Simulation summary

When a (30-1)-oriented surface of Ba3Ge2N2 [P21/m, #11] is calculated with r2SCAN, the vacuum work function is 2.51 eV.